The etch step (*Si)2SiF2 + H(g) → (*Si)SiHF2 + *Si• (H• breaking the Si-Si back bond; once the site has reacted with 1 F2) on Si(100)-(2×1), with one F on each dimer atom (1.18 nm² cell) was studied in r2SCAN+rVV10 (remark: not checked against measurements), where its reaction energy ΔE_r from the isolated reactants to the product equals -1.29 eV. MgCp2 adsorbed on Ge(100)-(2×1), with one Cl on each dimer atom (coverage 0.78 × 10¹⁴ cm⁻², molecular state) was studied in r2SCAN+rVV10 (remark: not checked against measurements; at best metastable, as a reacted form is lower in r2SCAN+rVV10), where its electronic adsorption energy ΔE_ads, exothermic negative equals -0.51 eV.